{"compound": "monoclinic AlIn3S2Se4", "space_group": "Cm, #8", "method": "PET-MAD-S 1.6 (machine-learned potential)", "formation energy [eV per atom]": -0.77}
{"compound": "MgZnIn", "space_group": "P-62m", "method": "PET-OMAD-S (machine-learned potential)", "lowest optical phonon at the zone centre (negative if imaginary) [cm⁻¹]": 49.79}
{"compound": "cubic ScRuNiIn", "space_group": "F-43m, #216", "method": "DFT (r2SCAN)", "density of states within about 0.2 eV of the Fermi level [states/eV per atom]": 0.320, "mean Fermi velocity [10⁵ m/s]": 3.827, "Drude plasma energy (mean over directions) [eV]": 3.005, "resistivity times mean free path, ρλ (mean over directions) [10⁻¹⁶ Ω m²]": 25.20}
{"compound": "tetragonal Mg2STe", "space_group": "I-42d, #122", "method": "DFT-PBEsol", "mean electronic relative permittivity": 5.074, "long-wavelength refractive index (mean over directions)": 2.253, "birefringence (extraordinary less ordinary index)": 0.010}